Simulation summary

hybrid DFT (HSE06) predicts that BaRuO₄ (barium ruthenium oxide) [I4₁/a] (remark: not the ground state; doubtful: it includes the strain energy of another functional's geometry) has an energy of formation of -1.66 eV per atom.

DFT (r2SCAN) gives Ag2 Ce2 O2 S1 Te1 [Imma] an energy of formation of -2.09 eV per atom.

DFT (PBEsol) predicts that Ir2 Ni1 Os1 Ta2 Zn2 [P4̄m2] has an energy of formation of -0.36 eV per atom.

r2SCAN+rVV10 predicts that PdAg₂Sn₄ intermetallic [C2/m] has an energy of formation of -0.11 eV per atom.

PET-MAD-S 1.6 (machine-learned potential) gives Pt2 Se5 Te1 Zr1 [Cm] (remark: doubtful: it includes the strain energy of another functional's geometry) an energy of formation of -0.73 eV per atom.

DFT (r2SCAN) gives Ta4AlGe [I422] an energy of formation of -0.31 eV per atom.

PET-OMAD-S (machine-learned potential) predicts that ZrScGa₄ intermetallic [P6/mmm] has an energy of formation of -0.57 eV per atom.

DFT (PBEsol) predicts that BaCo₂F₆ (barium cobalt fluoride) [P3̄1m] has an energy of formation of -2.35 eV per atom.

SevenNet-0 (machine-learned potential) predicts that Ta₁₅Co intermetallic [Cmmm] has an energy of formation of 0.01 eV per atom.

GAM predicts that Ti6IrCo [I4/mmm] (remark: doubtful: it includes the strain energy of another functional's geometry) has an energy of formation of -0.24 eV per atom.

hybrid DFT (HSE06) predicts that Cu2 Hg1 Pb1 S3 Se1 [P1] (ordered P1 structure with 50% unlike-atom pairs) (remark: doubtful: it includes the strain energy of another functional's geometry) has an energy of formation of -0.24 eV per atom.

TM gives TiMoCo₃Ga₃ intermetallic [P4̄m2] (remark: doubtful: it includes the strain energy of another functional's geometry) an energy of formation of -0.24 eV per atom.